[rev-vdW-DF2//r2SCAN+rVV10] methylated amorphous SiO2 (a model of SiOCH), with 2.8 Si-CH3 and 1.4 OH per nm², H2 adsorbed on a full inhibitor layer of (dimethylamino)trimethylsilane (bound by SiMe3(NMe2) + H* → SiC3H9* + C2H7N; 0.7 per nm²), 1.45 nm² cell (remark: r2SCAN+rVV10 missed its lab check on layers' densities and losses; one patch of a glass that a learned potential made; the slab may have a lower form): molecular adsorption energy (negative if bound) = -0.04 eV